Formula, Space group, System, Method, Remark, Result
gaseous Fe(dmbd)(CO)3, -, "name: tricarbonyl(2,3-dimethylbutadiene)iron", binary-encounter-Bethe (BEB) theory on Hartree-Fock orbitals with an ωB97M-V threshold, not checked against measurements; its ionization threshold is unsure, total ionisation cross section σ_ion for 8 eV electrons 0.0342 Å²; total ionisation cross section σ_ion for 10 eV electrons 0.449 Å²; total ionisation cross section σ_ion for 12 eV electrons 1.09 Å²; total ionisation cross section σ_ion for 15 eV electrons 2.45 Å²; total ionisation cross section σ_ion for 20 eV electrons 6.36 Å²; total ionisation cross section σ_ion for 30 eV electrons 13.9 Å²
adsorbed cyclo-CH2CHCHCHCHCHCHCH on the (100) surface of rhodium, -, -, rev-vdW-DF2, this method missed its lab check, reaction energy of formation from gaseous CH4 and gaseous H2 5.76 eV
Ge, -, "nearest-neighbor F(i)–Vac(Ge) pair, energetically preferred configuration in each charge state", HSE06 hybrid DFT, it may have changed its form, "ΔEf at -2% biaxial strain in the (001) plane, lowest-energy defect orientation, q = +1, EF = E_VBM -252 meV"
gas-phase ion-pair formation e⁻ + SbCl3(NHMe2) → SbCl2(NHMe2)⁺ + Cl⁻ + e⁻, -, -, r2SCAN-D4//ωB97X-D3(BJ), not checked against measurements, thermodynamic energy threshold E_thr at 0 K 6.07 eV
Au_4 on clean RuAl(110), -, unreacted on the surface, DFT (PBEsol), "the same calculation in r2SCAN+rVV10 missed its lab check; a larger cell may hold a lower, longer shape", heaped or upright minus flat-lying energy difference 0.75 eV
gas-phase dissociative electron attachment e⁻ + ScCp2H → ScCpH + Cp⁻, -, -, r2SCAN-D4//ωB97X-D3(BJ), not checked against measurements, thermodynamic energy threshold E_thr at 0 K 2.69 eV
ordered Sc0.125Al0.875N, Cm, "point defect Ca(Al), ordered-alloy cell, site 2a, N coordination number 4, mean interatomic distance to these N atoms 1.91 Å", DD-RSH-CAM, this charge state isn't settled, Ca–N nearest-neighbour bond length for charge -1 2.19 Å; calcium displacement from the lattice site in the -1 charge state 0.03 Å
a-ZrSiO4, -, "one Ne atom, at one cell's bottleneck, in a ring of 2 Zr, 3 Si and 5 O atoms, centred 1.86 Å from the nearest atom of the undisturbed glass, closest contact Ne to O 2.29 Å", transition-state theory on r2SCAN+rVV10, not checked against measurements; a learned potential made the glass; uncertain by an order of magnitude or more; a real film may be far more permeable, "log_10 of the 25 °C dilute-gas permeability through that cell, expressed in mol s⁻¹ m⁻¹ Pa⁻¹ -34.2; log_10 of the 200 °C dilute-gas permeability through that cell, expressed in mol s⁻¹ m⁻¹ Pa⁻¹ -26.6; log_10 of the 400 °C dilute-gas permeability through that cell, expressed in mol s⁻¹ m⁻¹ Pa⁻¹ -22.8; log_10 of the 900 °C dilute-gas permeability through that cell, expressed in mol s⁻¹ m⁻¹ Pa⁻¹ -18.9"